Calculated properties

| Compound | System | Functional | Smallest interatomic distance between non-bonded adsorbate O and surface Sn atoms [Å] | Largest adsorption-induced change in C-O bond length [Å] |
|---|---|---|---|---|
| CO$_{2}$ adsorbed on fluorinated rutile SnO$_{2}$(110) with 4.7 terminal and 4.7 bridging F per nm² | associative (non-dissociative) adsorption at 0.78 nm⁻² | r2SCAN+rVV10 | 3.42 | 0.004 |